Calculated properties

According to DFT-r2SCAN, Zn-doped Si (Fd-3m, 7.7×10²⁰ cm⁻³, 1.56 at.% substitutional Zn) (periodic array of neutral dopants, at the undoped r2SCAN lattice) (remark: not checked against measurements) has a calculated band gap change due to dopant-induced lattice strain alone of 0.002 eV.
According to DFT-r2SCAN, Be-substituted GaSb (F-43m, 1.56% Be occupancy on the Ga site, 2.7×10²⁰ cm⁻³) (periodic array of neutral dopants, at the undoped r2SCAN+rVV10 lattice) (remark: not checked against measurements) has a calculated band gap change due to dopant-induced lattice strain alone of 0.033 eV.
At the DFT-r2SCAN level, V-doped Si (Fd-3m, 3.9×10²⁰ cm⁻³, 0.781 at.% substitutional V) (periodic array of neutral dopants, at the undoped r2SCAN lattice) (remark: not checked against measurements) shows a calculated band gap change due to dopant-induced lattice strain alone of 0.004 eV.
According to DFT-r2SCAN, Ge-substituted GaSb (F-43m, 3.12% Ge occupancy on the Sb site, 5.5×10²⁰ cm⁻³) (periodic array of neutral dopants, at the undoped r2SCAN+rVV10 lattice) (remark: not checked against measurements) has a calculated band gap change due to dopant-induced lattice strain alone of 0.055 eV.